r2SCAN shifted to the HSE06 gap run on sodium uranium titanium sulfide Na2UTiS4 (P2/m) finished: refractive index at 589 nm (along b) = 2.16, refractive index at 589 nm (at 10° from a) = 2.31, refractive index at 589 nm (nearly perpendicular to the ab plane) = 2.51
r²SCAN run on WMo2 (Cmmm) finished: interband ε2 (0.5 eV) = 53, interband ε2 (0.75 eV) = 32, interband ε2 (1 eV) = 25, interband ε2 (1.25 eV) = 20, interband ε2 (1.5 eV) = 22, interband ε2 (2 eV) = 26
r²SCAN run on Mn3FePt12 (P4/mmm) finished: energy of formation = -0.46 eV/atom
r²SCAN run on Mg-Pt-Al compound Mg3Pt4Al (P4/mmm) finished: interband ε2 (0.5 eV) = 75, interband ε2 (0.75 eV) = 51, interband ε2 (1 eV) = 26, interband ε2 (1.25 eV) = 22, interband ε2 (1.5 eV) = 19, interband ε2 (2 eV) = 14